the gas-phase reaction Cr(CO)5(py) → Cr(CO)4(py) + CO, py: pyridine by PBE0-D3(BJ) (remark: this method missed its lab check) -> enthalpy of bond dissociation at 298 K 161.5 kJ mol⁻¹, reaction entropy change at 298 K, 1 bar 174 J/(mol K)
interstitial Rh in 42% H a-SiC:H, q = +1, E_F = E_g/2 above the VBM, average of the lowest-energy sites of all cells by r2SCAN+rVV10 on r2SCAN geometries (remark: not checked against measurements; the glass is a bond-switching model) -> dissolution energy relative to bulk Rh 1.26 eV, solution energy relative to a free Rh atom -4.52 eV
HfO2 in the tetragonal P42/nmc phase with 12.5% lanthanum and 6.25% tungsten substitution on the cation sublattice, cell and ions relaxed to zero stress, single Hf26La4W2O64 SQS cell by GGA-PBEsol (remark: the same calculation in r2SCAN+rVV10 missed its lab check; the tetragonal cell is distorted, and is tetragonal only on average) -> energy relative to the polar o-phase (Pca2_1) -18.0 meV per formula unit
aqueous cleavage of the Sn-O bond of Sn(OH)3-OSn(OH)2CH3 (a cluster model of a tin-oxo resist) by acid hydrolysis with H3O⁺, extra explicit H2O: 3, etchant: 1 mol/L, reaction type: hydrolysis by r2SCAN-D4/SMD//B3LYP-D4 (remark: this method missed its lab check; the metal has fewer neighbors than in many solids, so may react far more easily than its film; the metal may hold too few waters; ωB97M-V's barriers on metals are below measured ones; forms with a further bridge, which can be much lower, were left out) -> maximum Gibbs energy rise from the reactants or any minimum to a later transition state at 25 °C 62.4 kJ mol⁻¹, log10 of the Eyring rate constant per bond (s⁻¹) at 25 °C and 1 M etchant 1.9
Si + Sb system (two neutral atoms in free space), lowest-energy state found, ratio of the interatomic potential to the unscreened nuclear repulsion by scalar-relativistic r2SCAN (remark: not checked against measurements) -> Coulomb screening factor for atoms 0.25 Å apart 0.186, Coulomb screening factor for atoms 0.3 Å apart 0.149, Coulomb screening factor for atoms 0.35 Å apart 0.121, Coulomb screening factor for atoms 0.45 Å apart 0.0789, Coulomb screening factor for atoms 0.5 Å apart 0.0649, Coulomb screening factor for atoms 0.6 Å apart 0.0460
Se + Ba system (two neutral atoms in free space), spin-polarized (unrestricted), lowest state found by scalar-relativistic MP2 (remark: unlike r2SCAN's) -> net number of unpaired electrons at 1.4 Å 0.00
bare Ge(100) in the p(2×2) buckled-dimer reconstruction, C atom (bonded to 3 H and Si; one of 3 alike) of intact adsorbed SiMe3(NMe2), areal coverage of 0.78 per square nanometer by HSE06 ΔSCF on r2SCAN+rVV10 geometries (remark: its lab check passed, but had no case like this) -> C 1s binding energy (referenced to the vacuum level of the adsorbate-free surface, calibrated to one measured line) 289.47 eV
indium gallium oxide (amorphous, 3 In per 1 Ga), O atom (bonded to 2 In and 1 Ga at 1.83 to 2.18 Å), non-defective cell, melt-quench realization 1 by HSE06 on r2SCAN geometries (remark: such values missed their lab check; a learned potential made the glass) -> nuclear quadrupole coupling constant C_Q of ¹⁷O 4.72 MHz
gaseous HfCpBr3 by PBE0-D3(BJ) -> total dipole moment 4.04 D, ε_HOMO -7.74 eV, calculated energy difference between the LUMO and the HOMO 5.85 eV, E_ZPE 229.1 kJ mol⁻¹, absolute entropy at 298 K (standard state) 467 J/(mol K), harmonic wavenumber of the most intense infrared absorption 844 cm-1
interstitial H in amorphous InGaZnO4 (cooled at 270 K/ps) by HISS (remark: a learned potential made the glass; not checked against measurements) -> σ_sites of the minimum single-hop proton hopping barrier to another O, q = +1 0.34 eV
octafluorocyclobutane adsorbed on hydroxylated anatase TiO2(001), with 4.7 terminal OH per nm², intact molecule, surface coverage 0.78 nm^-2 by r2SCAN+rVV10 (remark: not checked against measurements; the real surface's reconstruction is left out) -> E_ad (negative values indicate attraction to the surface) -0.48 eV
wurtzite ZnSe, 180° domain wall, (31-40) wall plane, IDB*, kink density 1 per 3.5 cells, wall displacement via kink migration, ε_xx = ε_yy = +3% with z along the polar axis by HSE06 on r2SCAN+rVV10 geometries (remark: not checked against measurements) -> γ_DW 104.2 mJ/m², energy barrier for domain-wall motion by one step, per unit area 49.9 mJ/m²
clean (001) surface of silicon with 2×1 periodicity, reaction SiH3CH3(g) → SiH2CH3* + H* (dissociative adsorption; SiH2CH3 goes to the Sn atom and H to the Si atom) at the two atoms of one dimer (bare Si and bare Sn), 2.36 nm² simulation cell by r2SCAN+rVV10 (remark: this method missed its lab check on barriers; the saddle covers only part of the step) -> activation energy from the adsorbed state 0.27 eV, energy of the transition state above the separated reactants -0.37 eV
ZrN (Fm-3m), free-standing 1.83 nm thick (100) film, 8 atomic layers, 300 K, current along [001] by PBEsol on rescaled r2SCAN geometries (remark: not checked against measurements) -> width-normalized ballistic conductance 22.6 G₀/nm, ballistic electrical conductance divided by cross-section area 0.962 ×10¹⁵ S/m², Sharvin conductance per unit area relative to the bulk value 0.909, relative conductivity σ/σ_bulk (constant-τ approximation, same τ for both) 0.831
Cu2O(100) with 5.6 bridging OH/nm² (model of native copper oxide), reaction RuCpEt(CO)2 → C9H9O2Ru* + H* (by C-H scission; RuCpEt(CO)2 = dicarbonyl(cyclopentadienyl)(ethyl)ruthenium), 1.43 nm² periodic slab model by r2SCAN+rVV10 (remark: this method missed its lab check on barriers) -> activation barrier from the adsorbed state 1.49 eV, saddle-point energy relative to the isolated reactants 0.65 eV
Se + Sb system (two neutral atoms in free space), lowest-energy state found, with respect to the isolated atoms by scalar-relativistic r2SCAN (remark: not checked against measurements) -> interaction energy at a separation of 0.3 Å 10318.3 eV, interaction energy at a separation of 0.35 Å 7000.0 eV, interaction energy at a separation of 0.4 Å 4939.8 eV, interaction energy at a separation of 0.45 Å 3475.8 eV, interaction energy at a separation of 0.5 Å 2511.4 eV, interaction energy at a separation of 0.6 Å 1420.7 eV
SiGe (F-43m), Ge primary knock-on atom (PKA), T = 0 K, 144 atoms, CN = 4 (Si), initial velocity along [1 0.08 0.09], 55° off the PKA→bonded neighbor vector, impact parameter b = 1.4 Å to Si 4.4 Å ahead by r2SCAN molecular dynamics -> peak kinetic energy of any non-PKA atom (18.8 eV recoil) 2.6 eV, peak kinetic energy of any non-PKA atom (20.6 eV recoil) 3.3 eV
clean Cu(111), reaction Ru(EtCp)2 → C14H17Ru* + H* (by C-H scission; Ru(EtCp)2 = bis(ethylcyclopentadienyl)ruthenium) at a full inhibitor layer of ethanol (bound by EtOH → C2H5O* + ½ H2; 4.7 per nm²), less one molecule per cell,, 1.48 nm² supercell, gas pressure 10 Pa by transition-state theory on rev-vdW-DF2//r2SCAN+rVV10 (remark: not checked against measurements; an unconfirmed saddle; the inhibitors move aside, over an unknown barrier; with estimated vibrations) -> E_a(from adsorbed state, 250 °C) in the Arrhenius rate law 1.38 eV, log10 of the first-order rate constant for reaction of the adsorbed species, in s⁻¹, at 250 °C 0.6, log10 of the reverse rate constant in s⁻¹ at 250 °C 4.3, decadic logarithm of the reaction probability per incident molecule at 250 °C -12.6
the aqueous cleavage of the Si-O bond of Si(OH)2(O⁻)-OSiH3 (a cluster model of SiO2 in an alkali) by F⁻, 3 further explicit waters, etchant at 1 mol/L, associative path by LC-ωPBE-D3(BJ)/SMD//B3LYP-D4 (remark: this method missed its lab check; continuum solvation is poor at so high a charge) -> maximum Gibbs energy rise from the reactants or any minimum to a later transition state at 25 °C 63.7 kJ mol⁻¹, log10 of the Eyring rate constant per bond (s⁻¹) at 25 °C and 1 M etchant 1.6
product complex of the gas-phase abstraction WH2Cp2 + Cl → WHCp2 + HCl, 2S+1 = 2 by ωB97X-D3(BJ) -> length of the W–H bond that is cleaved in the reaction 2.59 Å, bond order (Mayer) of the W–H bond broken on going from reactants to products 0.08, Cl-H internuclear distance for the bond formed in going from reactants to products 1.32 Å, Mayer bond order for the chlorine–hydrogen bond established in the course of the reaction 0.86
reaction NiCp(NO)(g) + 2/3 Si3H8(g) → NiSi2(s) + 1/3 CpH(g) + 2/3 C2H2(g) + HCN(g) + CO(g) + 3 H2(g) by rev-vdW-DF2 (remark: this method missed its lab check, putting depositions too far uphill) -> electronic energy of reaction 0.23 eV, reaction free energy ΔG(T = 200 °C, p_i = 1 bar for each gas) -2.78 eV, reaction free energy ΔG(T = 300 °C, p_i = 1 bar for each gas) -3.33 eV, reaction free energy ΔG(T = 400 °C, p_i = 1 bar for each gas) -3.89 eV
gas-phase dissociative electron attachment e⁻ + GaMe2F → GaMeF⁻ + CH3 by CCSD(T)//ωB97X-D3(BJ) (remark: not checked against measurements) -> thermochemical threshold E_th(0 K) 1.57 eV
BCl_ads → B_ads + Cl_ads on the (0001) surface of cobalt by r2SCAN+rVV10//rev-vdW-DF2 (remark: the same calculation in rev-vdW-DF2 missed its lab check) -> intrinsic activation energy of the surface step, from the adsorbed reactant 0.94 eV
Si2N2O (disilicon dinitride oxide) (Cmc21), C–P defect pair (C_{N}–P_{Si}), charge 0, atom: C with 1 P at 1.65 Å and 2 Si at 1.78 Å, part of the defect by HSE06 ΔSCF on r2SCAN geometries (remark: such values missed their lab check) -> C 1s binding energy minus that of carbon substituting for nitrogen in charge state -1 1.76 eV